Calculated properties

crystal, space group, theory, unscreened plasma frequency [eV], Fermi velocity v_F (rms) [×10⁵ m/s], electrical resistivity times electron MFP [×10⁻¹⁶ Ω m²], minimum plasma frequency [eV], ħω_p (max) [eV], ρλ along the most favorable axis [×10⁻¹⁶ Ω m²]
YCuIn, Pmma, DFT-r2SCAN, 3.45, 4.50, 20.1, 2.02, 5.13, 9.59
TaW5, Cmmm, DFT-r2SCAN, 6.23, 8.29, 11.7, 6.11, 6.31, 11.3
La12In3Sn, P4/mmm, DFT-r2SCAN, 3.13, 3.24, 17.8, 3.00, 3.19, 16.8
FeNi4Pt, C2/m, DFT-r2SCAN, 5.63, 4.96, 9.73, 5.49, 5.87, 8.97